Simulation summary

Calculations on an O atom (bonded to 4 In; 3.36 Å from the defect) at an O vacancy holding one H (charge +1; as H on metal; the missing O was bonded to 3 In and 1 Ga; nearest metals In at 2.2 Å, In at 2.2 Å, In at 2.3 Å, Ga at 2.4 Å and In at 3.1 Å) in amorphous In-Ga-Zn-O (In:Ga:Zn = 4:1:1) with r²SCAN (remark: such values missed their lab check; a learned potential made the glass) yield a quadrupole coupling C_Q of ¹⁷O of 3.39 MHz and a field-gradient asymmetry η of 0.34.

With LAK on r2SCAN geometries, we obtain for an O atom (bonded to 3 In and 1 Ga; 3.14 Å from the defect) at an O vacancy (charge 0; the missing O was bonded to 2 Ga and 1 Zn; nearest metals Ga at 1.4 Å, Ga at 1.6 Å, Zn at 2.2 Å, Ga at 3.3 Å and In at 3.3 Å) in a-InGaZnO<sub>4</sub> at a low density of 5.24 g/cm³ (remark: such values missed their lab check; a learned potential made the glass; the sign means little, as η is near 1) a quadrupole coupling C_Q of ¹⁷O of 2.28 MHz.

With HSE06 on r2SCAN geometries, we obtain for an O atom (bonded to 2 In and 1 Ga; 3.25 Å from the defect) at interstitial H (charge +1; as a hydroxyl; nearest metals Ga at 2.4 Å, Ga at 2.6 Å, In at 2.7 Å, Ga at 2.9 Å and Ga at 3.6 Å) in non-crystalline In-Ga oxide of metal composition In:Ga = 1:5 (remark: such values missed their lab check; a learned potential made the glass) a quadrupole coupling C_Q of ¹⁷O of 5.89 MHz.

Calculations on an O atom (neighbours Zn at 1.88 Å (which has 3 O), In at 2.12 Å (5 O), In at 2.19 Å (5 O); 2.44 Å from the defect) at an O vacancy (charge +2; the missing O was bonded to 1 In and 3 Zn; nearest metals In at 2.1 Å, Zn at 2.3 Å, Zn at 2.5 Å, Zn at 2.8 Å and Ga at 3.4 Å) in amorphous In-Ga-Zn-O (In:Ga:Zn = 1:1:2) with LAK on r2SCAN geometries (remark: such values missed their lab check; a learned potential made the glass) yield a quadrupole coupling C_Q of ¹⁷O of 6.03 MHz and a field-gradient asymmetry η of 0.41.

With r²SCAN, we obtain for an O atom (bonded to 2 In and 1 Ga; 2.24 Å from the defect) at an O vacancy holding one H (charge +1; as H on metal; the missing O was bonded to 2 In, 1 Ga and 1 Zn; nearest metals Ga at 1.8 Å, In at 2.1 Å, Zn at 2.5 Å, In at 2.5 Å and In at 3.6 Å) in amorphous In-Ga-Zn-O (In:Ga:Zn = 2:3:1) (remark: such values missed their lab check; a learned potential made the glass) a quadrupole coupling C_Q of ¹⁷O of 5.59 MHz and a field-gradient asymmetry η of 0.20.

Calculations on an O atom (bonded to 3 In and 1 Ga at 1.92 to 2.37 Å) in amorphous In-Ga-Zn-O (In:Ga:Zn = 2:2:1) (pristine, quenched model 4) with LAK on r2SCAN geometries (remark: such values missed their lab check; a learned potential made the glass) yield a quadrupole coupling C_Q of ¹⁷O of 2.51 MHz.

With r²SCAN, we obtain for an O atom (bonded to 4 In; 3.86 Å from the defect) at an O vacancy holding one H (charge -1; as H on metal; the missing O was bonded to 1 In and 2 Ga; nearest metals Ga at 1.8 Å, In at 2.0 Å, Ga at 2.7 Å, Ga at 3.0 Å and Ga at 3.5 Å) in non-crystalline In-Ga oxide of metal composition In:Ga = 3:1 (remark: such values missed their lab check; a learned potential made the glass; it may ionize in a larger cell; metals trap two of the electrons, and in HSE06 such forms are almost never as stable as charge +1; the sign means little, as η is near 1) a quadrupole coupling C_Q of ¹⁷O of 1.18 MHz and a field-gradient asymmetry η of 0.94.

With LAK on r2SCAN geometries, we obtain for an O atom (bonded to 2 In and 1 Zn at 1.95 to 2.13 Å) in amorphous In-Ga-Zn-O (In:Ga:Zn = 2:1:1) (pristine, quenched model 7) (remark: such values missed their lab check; a learned potential made the glass) a quadrupole coupling C_Q of ¹⁷O of -2.44 MHz.

Calculations on an O atom (of a hydroxyl; neighbours Ga at 1.98 Å (which has 5 O), Ga at 2.04 Å (5 O), In at 2.44 Å (5 O); H at 1.001 Å; 1.0 Å from the defect) at interstitial H (charge -1; as a hydroxyl; nearest metals Ga at 2.4 Å, Ga at 2.5 Å, Ga at 2.5 Å, Ga at 2.8 Å and In at 2.9 Å) in amorphous In-Ga oxide (In:Ga = 1:1) with LAK on r2SCAN geometries (remark: such values missed their lab check; a learned potential made the glass; it may ionize in a larger cell; metals trap two of the electrons, and in HSE06 such forms are almost never as stable as charge +1; includes a lasting rearrangement of the glass) yield a quadrupole coupling C_Q of ¹⁷O of -4.36 MHz and a field-gradient asymmetry η of 0.12.

With HSE06 on r2SCAN geometries, we obtain for an O atom (bonded to 3 Ga; 2.41 Å from the defect) at an O vacancy holding two H (charge +2; as one H on metal and a hydroxyl; the missing O was bonded to 4 Ga; nearest metals Ga at 1.8 Å, Ga at 2.1 Å, Ga at 2.2 Å, Ga at 2.4 Å and Ga at 3.3 Å) in amorphous Ga<sub>2</sub>O<sub>3</sub> (remark: such values missed their lab check; a learned potential made the glass) a quadrupole coupling C_Q of ¹⁷O of 5.57 MHz.

Calculations on an O atom (neighbours In at 2.11 Å (which has 5 O), In at 2.24 Å (6 O), In at 2.25 Å (5 O), In at 2.26 Å (5 O); 3.46 Å from the defect) at interstitial H (charge -1; as H on metal; nearest metals In at 1.9 Å, In at 2.0 Å, In at 2.2 Å, Zn at 2.9 Å and In at 3.5 Å) in amorphous In-Ga-Zn-O (In:Ga:Zn = 5:1:6) with r²SCAN (remark: such values missed their lab check; a learned potential made the glass; usually not the lowest form at this charge; includes a lasting rearrangement of the glass) yield a quadrupole coupling C_Q of ¹⁷O of -2.16 MHz and a field-gradient asymmetry η of 0.83.

Calculations on an O atom (bonded to 2 In, 1 Ga and 1 Zn; 3.16 Å from the defect) at an O vacancy (charge 0; the missing O was bonded to 3 In; nearest metals In at 1.5 Å, In at 2.1 Å, In at 2.5 Å, Zn at 2.8 Å and Zn at 3.3 Å) in amorphous In-Ga-Zn-O (In:Ga:Zn = 4:2:3) with HSE06 on r2SCAN geometries (remark: such values missed their lab check; a learned potential made the glass) yield a quadrupole coupling C_Q of ¹⁷O of 2.75 MHz.

Calculations on an O atom (bonded to 3 In and 1 Zn at 2.10 to 2.36 Å) in non-crystalline In-Zn oxide of metal composition In:Zn = 2:1 (pristine, quenched model 2) with LAK on r2SCAN geometries (remark: such values missed their lab check; a learned potential made the glass) yield a quadrupole coupling C_Q of ¹⁷O of 2.22 MHz.

Calculations on an O atom (bonded to 3 In and 1 Zn at 2.07 to 2.20 Å) in non-crystalline In-Zn oxide of metal composition In:Zn = 1:1 (pristine, quenched model 3) with HSE06 on r2SCAN geometries (remark: such values missed their lab check; a learned potential made the glass; the sign means little, as η is near 1) yield a quadrupole coupling C_Q of ¹⁷O of 1.36 MHz.

Calculations on an O atom (bonded to 1 Ga and 3 Zn; 3.89 Å from the defect) at an O vacancy holding two H (charge 0; as two H on metals; the missing O was bonded to 1 In, 1 Ga and 1 Zn; nearest metals Ga at 2.2 Å, Zn at 2.2 Å, In at 2.3 Å, Zn at 3.3 Å and Zn at 3.5 Å) in amorphous In-Ga-Zn oxide (In:Ga:Zn = 1:3:6) with HSE06 on r2SCAN geometries (remark: such values missed their lab check; a learned potential made the glass) yield a quadrupole coupling C_Q of ¹⁷O of -2.53 MHz.

Calculations on an O atom (bonded to 3 Zn; 3.77 Å from the defect) at interstitial H (charge -1; as a hydroxyl; nearest metals Zn at 2.5 Å, Zn at 2.5 Å, In at 2.5 Å, Zn at 2.6 Å and Zn at 2.8 Å) in amorphous In-Zn oxide (In:Zn = 1:2) with HSE06 on r2SCAN geometries (remark: such values missed their lab check; a learned potential made the glass; metals trap two of the electrons, and in HSE06 such forms are almost never as stable as charge +1; the sign means little, as η is near 1) yield a quadrupole coupling C_Q of ¹⁷O of 3.16 MHz.

Calculations on an O atom (bonded to 3 In and 1 Zn; 2.85 Å from the defect) at interstitial H (charge -1; as H on metal; nearest metals Ga at 1.7 Å, In at 1.8 Å, Zn at 2.7 Å, In at 3.2 Å and In at 3.3 Å) in amorphous In-Ga-Zn oxide (In:Ga:Zn = 3:1:1) with HSE06 on r2SCAN geometries (remark: such values missed their lab check; a learned potential made the glass; usually not the lowest form at this charge) yield a quadrupole coupling C_Q of ¹⁷O of -1.54 MHz.

Calculations on an O atom (bonded to 3 In at 2.03 to 2.13 Å) (the 3rd highest in coupling of 3 such) in amorphous In2O3 (defect-free, quenched sample 4) with HSE06 on r2SCAN geometries (remark: such values missed their lab check; a learned potential made the glass) yield a quadrupole coupling C_Q of ¹⁷O of 3.92 MHz.

Calculations on an O atom (bonded to 4 Zn; 3.43 Å from the defect) at an O vacancy holding one H (charge +1; as H on metal; the missing O was bonded to 1 In and 3 Zn; nearest metals Zn at 1.9 Å, In at 2.1 Å, Zn at 2.3 Å, Zn at 2.8 Å and Zn at 3.2 Å) in non-crystalline In-Zn oxide of metal composition In:Zn = 1:3 with LAK on r2SCAN geometries (remark: such values missed their lab check; a learned potential made the glass) yield a quadrupole coupling C_Q of ¹⁷O of -1.69 MHz.

Calculations on an O atom (bonded to 1 In and 2 Ga at 1.81 to 2.18 Å) in amorphous In-Ga-Zn oxide (In:Ga:Zn = 1:3:2) (defect-free, quenched sample 4) with LAK on r2SCAN geometries (remark: such values missed their lab check; a learned potential made the glass) yield a quadrupole coupling C_Q of ¹⁷O of 5.07 MHz.

Calculations on an O atom (of a hydroxyl; neighbours Zn at 2.05 Å (which has 4 O), Zn at 2.06 Å (3 O), Zn at 2.22 Å (4 O); H at 0.975 Å; 0.98 Å from the defect) at an O vacancy holding two H (charge +2; as one H on metal and a hydroxyl; the missing O was bonded to 4 Zn; nearest metals Zn at 2.1 Å, Zn at 2.2 Å, Zn at 2.3 Å, Zn at 2.8 Å and Zn at 3.7 Å) in non-crystalline Ga-Zn oxide of metal composition Ga:Zn = 1:5 with HSE06 on r2SCAN geometries (remark: such values missed their lab check; a learned potential made the glass) yield a quadrupole coupling C_Q of ¹⁷O of -5.58 MHz and a field-gradient asymmetry η of 0.15.

With r²SCAN, we obtain for an O atom (bonded to 1 In, 1 Ga and 2 Zn; 3.89 Å from the defect) at an O vacancy (charge +2; the missing O was bonded to 1 In, 1 Ga and 1 Zn; nearest metals Zn at 2.1 Å, Ga at 2.7 Å, In at 2.9 Å, Zn at 3.4 Å and Ga at 3.5 Å) in amorphous In-Ga-Zn-O (In:Ga:Zn = 1:2:1) (remark: such values missed their lab check; a learned potential made the glass; includes a lasting rearrangement of the glass) a quadrupole coupling C_Q of ¹⁷O of 3.04 MHz and a field-gradient asymmetry η of 0.15.

With r²SCAN, we obtain for an O atom (bonded to 1 In, 2 Ga and 1 Zn at 1.85 to 2.19 Å) in amorphous In-Ga-Zn-O (In:Ga:Zn = 2:1:2) (pristine, quenched model 1) (remark: such values missed their lab check; a learned potential made the glass) a quadrupole coupling C_Q of ¹⁷O of 2.61 MHz and a field-gradient asymmetry η of 0.89.

With HSE06 on r2SCAN geometries, we obtain for an O atom (bonded to 4 In at 2.21 to 2.30 Å) in amorphous In-Ga-Zn oxide (In:Ga:Zn = 10:1:1) (defect-free, quenched sample 4) (remark: such values missed their lab check; a learned potential made the glass; the sign means little, as η is near 1) a quadrupole coupling C_Q of ¹⁷O of 1.49 MHz.